DFT results

rev-vdW-DF2 run on α-cristobalite SiO2(101) with 4.9 single silanols per nm², band of the torsion of OH bonded to Si (one mode per cell) at the reacting site after the step O-H* + Hf(NEt2)4 → O-Hf(NEt2)3* + HNEt2, 1.6 nm² cell (remark: not checked against measurements; the product may have lower forms) finished: infrared intensity per cell for polarization perpendicular to the surface = 4.0 km/mol